DFT results

Compound  Space group  Case  Functional  Result
Be-doped GaP (10^18.2 cm⁻³) grown at 750 °C with an anion share of 0.4  -  -  Ours   (r2SCAN)  log₁₀ of the valence-band hole concentration in cm⁻³ 18.10; supersaturation expressed as a chemical potential difference -0.671 eV
TiCoGe  #189  -  DFT (r2SCAN)  magnetic moment 0.00 μ_B/atom
(112) Ca5Si3 surface  #140  another cut  DFT (r2SCAN)  surface energy 0.81 J/m2
ZrRhGa  #62  -  DFT-PBEsol  formation energy per atom -0.83 eV atom⁻¹